Calculated properties

1. ordered GaTe0.5Se0.5 in R3m: MACE-MPA-0+D3(BJ) (machine-learned potential) lowest optical-branch frequency at the BZ center (negative for an imaginary mode) 51.17 cm⁻¹
2. Co2Ge4PdRu in Pm: PET-OMat-S (machine-learned potential) lowest optical-branch frequency at the BZ center (negative for an imaginary mode) 93.20 cm⁻¹
3. 4H-CSi: GFN1-xTB (tight binding) lowest optical-branch frequency at the BZ center (negative for an imaginary mode) 168.7 cm⁻¹
4. cubic O3PbTi in Pm-3m: r2SCAN lowest optical-branch frequency at the BZ center (negative for an imaginary mode) -172.9 cm⁻¹, average high-frequency dielectric constant 7.586, direction-averaged n(0) 2.754, optical birefringence (extraordinary minus ordinary) 0.000; vs lab value: O3PbTi (P4mm): electronic permittivity 6.25, refractive index 2.668 (ceramic, at 633 nm)
5. Cs2PNO6 in Pm: SevenNet-0 (machine-learned potential) lowest optical-branch frequency at the BZ center (negative for an imaginary mode) 23.63 cm⁻¹
6. Li3TaSe2Te2 in Cmm2: PBEsol lowest optical-branch frequency at the BZ center (negative for an imaginary mode) 35.78 cm⁻¹
7. Be3HgS4 in P3m1: PBE lowest optical-branch frequency at the BZ center (negative for an imaginary mode) 43.43 cm⁻¹
8. ordered Sn0.5Si0.5S2 in F-43m: revPBE lowest optical-branch frequency at the BZ center (negative for an imaginary mode) -151.9 cm⁻¹
9. GeO6Zr2 in C222: SevenNet-l3i5 (machine-learned potential) lowest optical-branch frequency at the BZ center (negative for an imaginary mode) 37.71 cm⁻¹
10. Ba2HfTiSe6 in Pmm2: PET-MAD-S 1.6 (machine-learned potential) lowest optical-branch frequency at the BZ center (negative for an imaginary mode) -110.8 cm⁻¹
11. SnSiO4 in Fmmm: MACE-MPA-0 (machine-learned potential) lowest optical-branch frequency at the BZ center (negative for an imaginary mode) -171.8 cm⁻¹
12. CoPtRuSi6 in I4mm: MACE-MPA-0 (machine-learned potential) lowest optical-branch frequency at the BZ center (negative for an imaginary mode) 77.59 cm⁻¹
13. CdPbTe2 in P3m1: PBEsol lowest optical-branch frequency at the BZ center (negative for an imaginary mode) 12.55 cm⁻¹
14. AlGaInP3 in Cm: PBE lowest optical-branch frequency at the BZ center (negative for an imaginary mode) 80.38 cm⁻¹, average high-frequency dielectric constant 9.921, direction-averaged n(0) 3.150
15. ordered W0.5Mo0.5Se2 in Pmmn, -4.5% uniaxial strain along [001], other dimensions held: PET-OMAD-S+D3(BJ) (machine-learned potential) lowest optical-branch frequency at the BZ center (negative for an imaginary mode) 31.33 cm⁻¹
16. HfMoO5 in C2/m: PBEsol lowest optical-branch frequency at the BZ center (negative for an imaginary mode) 46.94 cm⁻¹